Relaxed structures from a DFT study of interstitial O in amorphous In-Ga-Zn oxide (In:Ga:Zn = 2:1:1)

They can include metastable forms and reference structures, such as a clean host or a free molecule. Learned potentials proposed many of the starting structures, and made any amorphous part.

A periodic cell (Ga18In36O100Zn18, charge -1, net moment 1 μB), relaxed in r2SCAN:
172
Lattice="13.0108 0 0 0 13.0108 0 0 0 13.0108" pbc="T T T"
In 12.241 0.607 0.19
O 7.309 3.369 0.159
Zn 5.204 6.319 0.237
O 5.829 10.373 0.185
Zn 8.017 5.159 0.326
O 8.909 6.925 0.307
O 11.669 6.858 0.45
Zn 4.325 3.215 0.681
Zn 10.502 11.086 0.695
O 12.819 4.082 0.77
In 1.342 10.711 0.778
O 5.377 1.344 0.911
Ga 7.198 1.7 0.942
O 6.409 7.576 1.143
Ga 0.194 5.856 1.15
O 3.239 9.773 1.274
O 4.495 4.977 1.361
Zn 2.401 7.839 1.354
Zn 11.033 3.412 1.478
O 9.575 4.744 1.531
O 0.582 8.81 1.499
Zn 1.042 2.743 1.621
O 2.933 2.403 1.802
O 12.337 11.186 1.84
In 3.511 0.411 1.939
O 12.907 1.084 2.057
In 10.257 6.797 2.099
Zn 5.989 10.657 2.08
O 1.698 6.234 2.208
O 8.274 1.746 2.406
O 9.732 11.868 2.376
O 1.928 11.883 2.536
O 10.391 8.918 2.551
Zn 12.261 9.411 2.786
O 12.102 5.964 2.922
O 4.776 12.031 2.937
Ga 0.134 12.488 2.856
O 7.603 9.929 3.046
In 8.623 3.757 3.095
Ga 4.976 4.919 3.119
In 7.023 7.744 3.104
Zn 9.519 0.572 3.173
O 6.506 3.914 3.151
Ga 9.402 10.302 3.301
O 10.686 2.969 3.379
O 5.212 9.329 3.392
In 3.297 10.332 3.377
O 0.966 3.418 3.486
O 8.682 6.491 3.563
O 5.379 6.604 3.822
In 0.852 6.949 3.935
O 2.658 8.279 3.878
O 2.996 0.976 4.214
Ga 2.516 2.82 4.22
In 12.206 4.19 4.244
O 3.878 4.097 4.359
O 12.918 8.717 4.52
O 12.954 12.325 4.632
Ga 4.155 7.676 4.708
Ga 6.346 9.872 4.805
Zn 6.498 3.043 4.862
In 4.748 12.885 5.013
O 8.394 3.511 5.141
O 9.878 10.633 5.089
O 9.721 0.579 5.184
Zn 1.788 12.714 5.235
O 6.355 1.186 5.316
O 7.549 8.57 5.325
O 3.251 11.278 5.33
Ga 9.034 6.232 5.381
O 6.402 11.519 5.515
O 10.539 5.139 5.59
O 0.221 5.681 5.583
In 11.301 12.061 5.817
In 10.11 2.717 5.897
O 4.996 8.955 5.869
O 12.139 2.911 6.028
In 7.887 12.895 6.008
O 2.229 3.03 6.132
O 10.211 7.562 6.156
Ga 0.353 9.043 6.247
O 3.984 6.565 6.263
O 7.547 6.07 6.394
O 5.771 3.681 6.564
In 3.798 4.465 6.567
Ga 11.679 6.32 6.641
In 8.957 9.422 6.632
O 2.089 8.932 6.869
O 1.226 0.072 7.012
O 12.438 10.495 6.99
O 4.191 0.43 7.057
In 5.993 7.396 7.054
In 0.546 4.011 7.16
In 3.821 10.19 7.159
O 12.734 7.705 7.414
O 8.763 11.463 7.474
In 5.52 1.881 7.633
O 11.295 0.094 7.669
In 2.502 1.471 7.794
O 9.178 2.914 7.839
In 7.297 4.592 7.841
O 7.225 0.645 7.927
O 2.228 5.265 7.978
In 2.781 7.289 8.014
O 11.919 5.152 8.185
O 9.981 8.486 8.211
O 7.323 8.627 8.195
In 0.7 11.62 8.305
O 3.832 3.013 8.44
O 4.541 8.472 8.464
O 5.787 5.894 8.559
O 5.409 10.974 8.605
Ga 10.035 12.219 8.647
O 0.964 2.587 8.7
O 2.698 10.94 8.846
Zn 12.406 1.376 8.871
In 11.893 8.941 8.892
Zn 7.141 11.963 8.901
Ga 8.228 1.845 9.064
O 8.754 5.474 9.11
Zn 8.576 7.351 9.051
O 6.617 2.931 9.157
In 10.252 4.045 9.364
Ga 6.075 9.339 9.431
O 10.791 10.833 9.593
O 9.059 0.281 9.784
In 2.715 4.109 9.795
O 0.351 10.118 9.755
Zn 12.711 5.893 9.89
Ga 4.197 11.769 9.857
O 0.169 12.881 9.9
O 3.295 0.433 10.02
O 2.115 7.819 9.961
O 11.339 2.374 10.126
O 7.593 10.625 10.25
Zn 5.505 6.506 10.343
Ga 2.126 9.663 10.31
O 11.97 7.586 10.545
O 8.643 2.852 10.656
O 0.946 4.668 10.691
O 3.743 5.651 10.775
O 5.733 12.604 10.768
O 8.964 8.01 10.875
O 5.996 8.339 10.996
In 9.548 10.003 11.011
O 11.127 4.971 11.052
O 3.803 10.334 11.059
Zn 12.216 11.387 11.079
In 6.614 3.63 11.195
In 1.685 0.335 11.345
Ga 2.568 6.835 11.511
In 9.636 1.271 11.64
O 4.605 2.994 11.68
In 12.512 3.431 11.667
In 10.347 6.706 11.779
In 4.655 0.948 11.879
O 6.557 5.639 11.856
O 1.548 9.487 12.066
In 7.109 11.657 12.096
O 10.728 12.528 12.223
O 0.748 1.889 12.32
O 11.323 9.877 12.251
In 12.83 8.386 12.452
O 0.481 12.057 12.47
O 1.152 6.684 12.64
In 7.475 8.359 12.561
O 7.861 0.514 12.657
O 3.788 7.678 12.745
Ga 4.239 9.53 12.68
O 8.564 10.258 12.849
O 10.944 2.274 12.94
O 3.156 12.929 12.889

A periodic cell (Ga18In36O100Zn18, charge -1, net moment 1 μB), relaxed in HSE06:
172
Lattice="13.0108 0 0 0 13.0108 0 0 0 13.0108" pbc="T T T"
In 12.244 0.629 0.162
O 7.346 3.325 0.167
Zn 5.205 6.319 0.247
O 5.792 10.417 0.215
Zn 8.026 5.125 0.336
O 8.924 6.887 0.278
O 11.667 6.866 0.439
Zn 4.345 3.188 0.72
O 12.814 4.091 0.744
Zn 10.524 11.086 0.703
In 1.331 10.715 0.783
O 5.376 1.318 0.954
Ga 7.194 1.666 0.957
Ga 0.183 5.863 1.142
O 6.429 7.582 1.121
Zn 2.371 7.843 1.322
O 3.216 9.768 1.283
O 4.536 4.958 1.373
Zn 11.021 3.425 1.452
O 0.566 8.819 1.48
Zn 1.025 2.751 1.627
O 9.555 4.748 1.576
O 12.338 11.184 1.846
O 2.932 2.41 1.884
In 3.5 0.406 1.977
O 12.921 1.071 2.022
In 10.249 6.797 2.094
Zn 5.987 10.673 2.104
O 1.679 6.249 2.201
O 8.271 1.71 2.416
O 9.723 11.827 2.386
O 10.396 8.907 2.555
O 1.917 11.866 2.557
Zn 12.262 9.405 2.789
Ga 0.127 12.491 2.847
O 12.096 5.974 2.902
O 4.755 12.028 2.965
In 8.641 3.697 3.107
Ga 5.017 4.925 3.127
In 7.008 7.766 3.081
O 7.6 9.918 3.077
Zn 9.478 0.511 3.199
O 6.542 3.927 3.188
Ga 9.404 10.272 3.322
O 10.704 2.971 3.355
O 5.212 9.335 3.405
In 3.296 10.324 3.388
O 0.95 3.442 3.479
O 8.68 6.58 3.562
O 5.383 6.625 3.804
In 0.848 6.953 3.924
O 2.661 8.28 3.897
Ga 2.533 2.832 4.134
O 2.993 0.976 4.23
In 12.182 4.208 4.226
O 3.894 4.103 4.338
O 12.942 8.717 4.522
O 12.926 12.355 4.621
Ga 4.161 7.679 4.712
Ga 6.339 9.875 4.823
Zn 6.518 3.03 4.892
In 4.746 12.89 5.029
O 8.423 3.471 5.144
O 9.897 10.619 5.104
O 9.701 0.555 5.203
Zn 1.778 12.681 5.216
O 6.364 1.165 5.285
O 3.26 11.271 5.344
Ga 9.022 6.274 5.368
O 7.54 8.594 5.373
O 10.531 5.194 5.549
O 6.397 11.522 5.525
O 0.208 5.699 5.561
In 11.307 12.047 5.827
In 10.115 2.683 5.906
O 4.989 8.956 5.875
O 12.119 2.946 6.004
In 7.861 12.908 6.038
O 2.221 3.08 6.075
O 10.193 7.594 6.188
O 4.013 6.562 6.26
Ga 0.369 9.041 6.251
O 7.534 6.061 6.369
In 3.799 4.476 6.518
O 5.758 3.671 6.585
Ga 11.664 6.337 6.622
In 8.939 9.457 6.652
O 2.1 8.917 6.881
O 1.241 0.056 7.003
O 4.183 0.493 7.043
In 6.018 7.415 7.046
O 12.482 10.509 6.986
In 0.529 4.05 7.11
In 3.821 10.18 7.172
O 12.716 7.718 7.402
O 8.752 11.483 7.482
In 2.465 1.545 7.645
O 11.294 0.077 7.665
In 5.494 1.908 7.7
O 9.204 2.885 7.842
In 7.278 4.613 7.842
O 2.229 5.291 7.933
O 7.195 0.663 7.95
In 2.818 7.293 8.012
O 11.912 5.164 8.154
O 9.996 8.497 8.181
O 7.335 8.626 8.205
In 0.727 11.629 8.315
O 3.792 3.02 8.434
O 4.555 8.478 8.457
O 0.953 2.614 8.619
O 5.812 5.931 8.555
O 5.407 10.971 8.632
Ga 10.035 12.22 8.654
Zn 12.422 1.38 8.872
In 11.898 8.951 8.883
O 2.705 10.93 8.857
Zn 7.129 11.98 8.938
Zn 8.599 7.344 9.037
Ga 8.234 1.852 9.064
O 8.772 5.461 9.061
O 6.627 2.962 9.165
In 10.258 4.042 9.341
Ga 6.091 9.332 9.434
O 10.781 10.829 9.597
In 2.659 4.141 9.731
O 0.352 10.12 9.743
O 9.062 0.285 9.783
Zn 12.688 5.898 9.861
Ga 4.202 11.748 9.893
O 0.189 12.885 9.898
O 2.139 7.822 9.954
O 3.326 0.394 10.113
O 11.356 2.403 10.099
Ga 2.123 9.658 10.314
O 7.606 10.622 10.257
Zn 5.503 6.48 10.353
O 11.976 7.599 10.535
O 8.636 2.825 10.665
O 0.919 4.665 10.661
O 3.716 5.63 10.754
O 5.746 12.578 10.81
O 8.996 7.999 10.861
O 11.114 4.977 11.029
O 6.026 8.321 10.988
In 9.551 9.992 11.012
O 3.795 10.317 11.08
Zn 12.224 11.382 11.079
In 6.618 3.594 11.224
In 1.689 0.333 11.361
Ga 2.573 6.835 11.502
In 12.498 3.437 11.646
In 9.603 1.251 11.663
O 4.661 2.937 11.736
In 10.368 6.707 11.77
In 4.654 0.902 11.922
O 6.549 5.6 11.861
O 1.526 9.502 12.064
In 7.11 11.618 12.111
O 11.32 9.879 12.245
O 10.73 12.539 12.239
O 0.735 1.897 12.287
In 12.826 8.391 12.445
In 7.503 8.306 12.53
O 0.48 12.066 12.477
O 1.158 6.696 12.633
O 7.861 0.468 12.687
O 3.791 7.678 12.736
Ga 4.234 9.535 12.706
O 8.543 10.205 12.832
O 10.934 2.278 12.915
O 3.129 12.958 12.948
